Computed values

Na2La2Si3O10 in I4/mmm (-2.4% (001) biaxial strain) was studied in PET-OMAD-S (machine-learned potential), where its elastic strain energy equals 6.428 meV atom⁻¹ and its mean biaxial stress (tension positive) equals -5.446 GPa.
Fe4Co3Pt in Cmmm (uniaxial [010] strain of +2%, laterally clamped) was studied in MACE-MPA-0 (machine-learned potential), where its elastic strain energy equals 3.939 meV atom⁻¹ and its uniaxial stress (tension positive) equals 4.988 GPa.
Hf3AuZn2 in P-3m1 (+1% uniaxial strain along [0001]) was studied in PET-MAD-S 1.6 (machine-learned potential), where its elastic strain energy equals 0.507 meV atom⁻¹ and its uniaxial stress (tension positive) equals 0.894 GPa.
Within DFT (PBEsol), Ti4AlN3 in P6_3/mmc (+1.6% (0001) biaxial strain) is found to have an elastic strain energy of 7.961 meV atom⁻¹ and a mean biaxial stress (tension positive) of 7.220 GPa.